Calculated properties

SrCa2BiP in P4/mmm was studied in r2SCAN+rVV10, where its electron DOS mass mde equals 0.078 m_e, its conduction-band effective DOS at 300 K equals 5.5e+17 cm⁻³, its energy difference between the first and second conduction bands equals 0.50 eV, its hole mass equals 0.30 m_e, its effective hole mass for density of states calculations equals 0.48 m_e and its 300 K effective density of valence-band states NV equals 8.3e+18 cm⁻³.
SrSn5Te6 in C2/m was studied in r2SCAN+rVV10, where its electron DOS mass mde equals 0.21 m_e, its conduction-band effective DOS at 300 K equals 2.5e+18 cm⁻³, its energy difference between the first and second conduction bands equals 0.17 eV, its hole mass equals 0.12 m_e, its effective hole mass for density of states calculations equals 0.12 m_e and its 300 K effective density of valence-band states NV equals 1.1e+18 cm⁻³.